HISS run on a Si dangling bond (backed by two C and one N) with P in place of the Si near the interface of nitrided SiO2 on 4H-SiC(11-20), 0.7 Å into the 4H-SiC from interface 2 (remark: one site in one model; not checked against measurements) finished: passivation reaction energy (negative if exothermic) exchanging atoms with black P and Si (Fermi level at mid-gap of 4H-SiC) = 0.10 eV
r2SCAN run on SiO2 on Si0.75Ge0.25(110) coherently strained to Si, Si dangling bond (backed by three Si, a centre of the Pb family) with P in place of the Si near the interface, Si0.75Ge0.25 side of interface 2, d = 0.8 Å (remark: one site in one model; not checked against measurements) finished: passivation reaction energy (negative if exothermic) exchanging atoms with black P and Si (Fermi level at mid-gap of Si0.75Ge0.25) = -1.42 eV